Crystal  Symmetry  Functional  Volume [Å³ per atom]
La8CoNi2Rh  P2/m  r2SCAN meta-GGA  31
Sc<sub>5</sub>Ga  Cm, #8  r2SCAN meta-GGA  23
NaCuPaSe<sub>3</sub>  Cmcm, #63  r2SCAN meta-GGA  25
K<sub>2</sub>ErTmTe<sub>4</sub>  P2/m, #10  r²SCAN+rVV10  34
CaCuCl<sub>3</sub>  C2/c, #15  r²SCAN+rVV10  24
VFeCo<sub>2</sub>  P4/mmm, #123  r2SCAN meta-GGA  11
C<sub>7</sub>H<sub>4</sub>CuNS<sub>2</sub>  I-4, #82  r²SCAN+rVV10  12
BiAuS<sub>2</sub>  Cm, #8  r²SCAN+rVV10  24
Zn<sub>3</sub>Ga<sub>2</sub>Al  P6<sub>3</sub>/mmc, #194  r2SCAN meta-GGA  16
Ba<sub>2</sub>SrCa<sub>3</sub>Te<sub>6</sub>  C2/m, #12  r²SCAN+rVV10  36
La<sub>2</sub>Co<sub>2</sub>Zn  C2/c, #15  r2SCAN meta-GGA  20
Ca<sub>2</sub>MnPt<sub>3</sub>  R-3m, #166  r2SCAN meta-GGA  19
Rb<sub>7</sub>ZrP<sub>4</sub>  Pmn2<sub>1</sub>, #31  r²SCAN+rVV10  34
Ag<sub>6</sub>ZnGa<sub>5</sub>  C2/m, #12  r2SCAN meta-GGA  17
Ca<sub>2</sub>MgAsP  Cmc2<sub>1</sub>, #36  r2SCAN meta-GGA  24
Rb<sub>4</sub>BiPu<sub>3</sub>Se<sub>8</sub>  R-3m, #166  r²SCAN+rVV10  32
CsLiY<sub>2</sub>S<sub>4</sub>  Cmcm, #63  r²SCAN+rVV10  24
Y5As3  P63/mcm  r2SCAN meta-GGA  24
Sc4Ni3Au  R-3m  r2SCAN meta-GGA  17
LiCuPuSe3  Cmcm  r2SCAN meta-GGA  23
C<sub>13</sub>H<sub>17</sub>ClN<sub>2</sub>O<sub>3</sub>S  P-1, #2  r²SCAN+rVV10  9
C<sub>14</sub>H<sub>9</sub>Cu<sub>2</sub>N<sub>5</sub>S<sub>2</sub>  P2<sub>1</sub>, #4  r²SCAN+rVV10  11
EuMoF<sub>6</sub>  R-3, #148  r²SCAN+U  17
TiW(PO<sub>4</sub>)<sub>3</sub>  R3c, #161  r²SCAN+U  14